First-principles data

When the (041) surface of Hf3Zr6O (Cmc21) is calculated with DFT-r2SCAN, the surface energy is 1.94 J/m².
When the (010) surface of HoZr3Ir2 (Pmc21) is calculated with DFT-r2SCAN, the surface energy is 1.46 J/m².
We ran DFT-r2SCAN on a CaTi2O5(101) slab (Pbam) and found that its surface energy is 1.14 J/m².
We ran DFT-PBEsol on the (011) surface of Nb36CrSi23 (Pmm2) (no spin) and found that its surface energy is 2.35 J/m².
We ran r2SCAN+rVV10 on the (211) surface of In4As3P (P-43m) and found that its surface energy is 0.94 J/m².
When an Y2Ge(11-20) slab (P-62m) is calculated with DFT-PBEsol, the surface energy is 1.15 J/m².
When the (001) surface of Cu3InO6 (Cmmm) is calculated with DFT-r2SCAN, the surface energy is 1.06 J/m².
We ran DFT-r2SCAN on a Pt3Sb(110) slab (I4/mmm) and found that its surface energy is 0.47 J/m².
We ran r2SCAN+rVV10 on a SrInBi2(101) slab (P4/mmm) and found that its surface energy is 0.57 J/m².
When a Zr2Ni3Si4(131) slab (Cmce) (no spin) is calculated with DFT-r2SCAN, the surface energy is 2.00 J/m².
When an orthorhombic cerium(III) vanadium(III) oxide(121) slab is calculated with DFT-r2SCAN, the surface energy is 1.31 J/m².
We ran r2SCAN+rVV10 on a FeSb2Se4(201) slab (C2/m) and found that its surface energy is 0.37 J/m².
We ran DFT-r2SCAN on a Ti7GeO16(10-1) slab (Pc) and found that its surface energy is 1.16 J/m².
We ran DFT-r2SCAN on a LiMg2Ga(331) slab (Fm-3m) and found that its surface energy is 0.70 J/m².
We ran r2SCAN+rVV10 on a TiCu3(112) slab (Fm-3m) and found that its surface energy is 2.25 J/m².
When the (010) surface of Mn6Fe7 (P-1) is calculated with DFT-r2SCAN, the surface energy is 2.08 J/m².
When a KGe3Te4(130) slab (Cmmm) is calculated with r2SCAN+rVV10 (remark: perhaps lowered by a distortion), the surface energy is 0.19 J/m².
We ran r2SCAN+rVV10 on a Ca5Si2N6(110) slab (C2/c) and found that its surface energy is 1.34 J/m².
We ran DFT-r2SCAN on a (110) slab of pentaniobium trisilicide (Nb5Si3) (I4/mcm) and found that its surface energy is 2.65 J/m².
We ran r2SCAN+rVV10 on a VCr2C2(131) slab (Cmcm) and found that its surface energy is 2.76 J/m².
When a ZrFeIr(103) slab (Imma) is calculated with DFT-r2SCAN, the surface energy is 2.47 J/m².
When a Pt7Ge(331) slab (Fm-3m) is calculated with DFT-PBEsol, the surface energy is 1.83 J/m².
We ran DFT-r2SCAN on a Ca16NiSi7O32(001) slab (P1) and found that its surface energy is 1.01 J/m².
When a CuSb(10-10) slab (P63/mmc) is calculated with DFT-r2SCAN, the surface energy is 0.44 J/m².